{"formula": "Si(100)-(2×1):Cl with one Cl per dimer atom", "case": "tricarbonyl(2,3-dimethylbutadiene)ruthenium adsorbed, cell footprint 1.18 nm²", "xc": "r2SCAN+rVV10", "shortest distance from the molecule's H to the surface's Cl [Å]": 2.89}
{"formula": "detachment of the CH2CHCHCHCHCH ring from Ru(cyclo[CH2CHCHCHCHCH])(CO)3* on Ru(10-11), with the ring and Ru(CO)3 both remaining adsorbed", "xc": "harmonic transition-state theory on optB88-vdW//rev-vdW-DF2", "remark": "the same calculation in rev-vdW-DF2 missed its lab check on barriers; a ligand is bound by another atom than usual; the barrier may be too low, as DFT didn't follow the whole path", "log10 of the backward rate constant in s⁻¹ (300 °C, per site at unit coverages)": 7.4}
{"formula": "capacitor at V = 0 (film: wurtzite Al0.67Sc0.33N (0001), both electrodes: TiN (111) with Ti termination)", "case": "8 cation planes thick, ordered alloy with zigzag chains of the rarer cation, rock-salt TiN strained to fit the film, abrupt single-domain model, with 1/3 N removed for each outermost cation at its top interface", "xc": "LDA on r2SCAN+rVV10 geometries", "remark": "not checked against measurements; the electrode is strained by up to 5.6%", "energy difference between the polarities (polarized up minus down) [J/m²]": -0.06}
{"formula": "reaction SiClOC(CH3)(CHC(CH3)(O))* → acac* + SiCl* on Sc/Si-terminated ScSi(010) (axes c < a < b)", "case": "acac: acetylacetonate", "xc": "optB88-vdW//rev-vdW-DF2", "remark": "the same calculation in rev-vdW-DF2 missed its lab check; the program warned about an electronic state; the path may rise further; only an estimate, as no saddle converged; further bonds break past the saddle", "activation barrier from the adsorbed reactant [eV]": 0.00}